Simulation summary

Q: What does PBEsol give for ScGa2CrO6 [R3]?
A: The magnetic moment per atom is 0.30 Bohr magnetons per atom.

Q: What does r2SCAN+D3(BJ) give for a neutral S vacancy (site 2 of 7) in Ta2W2S7Te [P1] (24-atom cell)?
A: The average outward displacement of the defect's nearest neighbors is -0.103 Å and the displacement d<sub>max</sub> of the most displaced host atom is 0.137 Å.